Calculated properties

PBEsol, at the excited state's structure predicts that Al4Gd2CaSiO12 (I41/acd) has a depth of Ce³⁺'s 5d level below the conduction band of 0.78 eV. r2SCAN predicts that a (221)-oriented surface of Sn2Pd (Cmce) has a work function of 4.43 eV. r2SCAN gives Mg3CaO4 (P63/mmc) a formation energy of -2.95 eV per atom. r2SCAN predicts that Pt5Ni2Co5 (P21/m) has a largest atomic moment of 2.24 μB, a magnetisation of 1.06 T, a size of the spin polarisation at Fermi level of 63 % and a lead of parallel spins over the best other order of 40 meV per magnetic atom. r2SCAN gives the He interstitial in SnPb3Al2Zr8MgN4 (P3m1) a binding energy of one added He atom of -0.69 eV, a volume that one added He atom takes up of 24.3 Å³ and a change of the cell's net moment with one He atom added of 0.00 μB. r2SCAN predicts that BiY4Se4 (I4/m) has a volume of 28.2 Å³ per atom. the study of adsorption in HSE06 (starting from r2SCAN's structures) gives the (100) surface of Sc4GeP3 (Pm-3m) (remark: on one of two sides that nearly tie) an adsorption energy of CO by HSE06 of -0.62 eV and an adsorption energy of H less that of CO by HSE06 of 0.11 eV. HSE06 predicts that ZrPtBa3Se2S4 (Cc) has a computed band gap of 2.22 eV. r2SCAN with spin-orbit coupling predicts that Al2BaTe4 (P2/m) has a share of Rashba's pattern in the conduction edge's spins in r2SCAN of 0.00 % and a valley splitting of the valence edge in r2SCAN of 0.000 meV. r2SCAN gives a (02-27)-oriented surface of La4Ba3O9 (R3) a surface energy of 0.73 J/m². r2SCAN predicts that the (100) surface of orthorhombic LaYO3 (Pnma) has an ionization energy of 5.38 eV. r2SCAN gives Ta2RhO6 (P42/mnm) a computed band gap of 0.34 eV. r2SCAN+rVV10 gives Hf3CaN4 (Pmmm) a computed band gap of 0.00 eV. r2SCAN gives a (112)-oriented surface of Au7Ir3Zr5 (Imm2) a surface energy of 1.43 J/m². r2SCAN gives Ni16Dy6Ge7 (Fm-3m) a density of 9.68 g/cm³, an energy above competing phases of 42 meV/atom and a states at Fermi level of 0.71 per eV per atom. RPA, on RPBE's structures gives a (011)-oriented surface of MnP-type PdSi (Pnma) (sites: 1) an adsorption energy of H in the RPA of -0.58 eV. r2SCAN gives the (001) surface of Ba4P2S (Pnma) (remark: on (001), nearest to Ba and P) a barrier to splitting adsorbed H2 in r2SCAN of 0.03 eV and a transition-state energy for splitting H2 in r2SCAN of -0.04 eV. r2SCAN+rVV10 predicts that Al2Ag2Te3Se (C2) has a formation energy of -0.47 eV per atom. r2SCAN gives GaCrB (Cmcm) a shear modulus of 116 GPa and a Young's modulus of 285 GPa. r2SCAN predicts that the (110) surface of Ge3Sb4O12 (I-43d) has an ionization energy of 6.42 eV. r2SCAN gives Ir2Ru4Pt3Cu3O24 (Immm) a volume of 10.4 Å³ per atom. PBEsol gives Cu4LiO5 (I4/m) a density of 6.43 g/cm³ and a states at Fermi level of 0.66 per eV per atom. r2SCAN predicts that a (001)-oriented surface of PtTa (P4/nmm) has a surface energy of 2.23 J/m². r2SCAN predicts that AlHf9Si4 (Fmmm) has a volume of 18.5 Å³ per atom. r2SCAN+U predicts that W7HfO24 (P-1) has a computed band gap of 0.42 eV. r2SCAN predicts that Zr12TlPbC6Te4 (P-6) has a density of 7.87 g/cm³, a cohesive energy of 6.26 eV/atom and a states at Fermi level of 0.312 per eV per atom. the study of doping limits (r2SCAN+rVV10, against HSE06's band edges) gives OsSbS (P21/c) a p-type doping limit above the valence-band top of -0.53 eV, a n-type doping limit below the conduction-band bottom of 0.08 eV and a higher doping limit of 0.08 eV. r2SCAN+U gives TiNiCu2O4 (P2/c) a largest atomic moment of 1.67 μB, a magnetisation of 0.00 T and a lead of parallel spins over the best other order of -2 meV per magnetic atom. r2SCAN+rVV10 gives Sc2Se3 (Fddd) a magnetic moment of 0.00 μB per atom. r2SCAN predicts that GaGeIr2O8 (Immm) has a density of 8.87 g/cm³, an energy above competing phases of 45 meV/atom, a cohesive energy of 4.96 eV/atom and a states at Fermi level of 0.24 per eV per atom. HSE06 gives Zn4Be6Ge3Si7N20 (Pc) a computed least direct gap of 5.57 eV, a density of 4.48 g/cm³ and an energy above competing phases of 41 meV/atom. r2SCAN predicts that InFeRh2 (Fm-3m) has a volume of 14.9 Å³ per atom.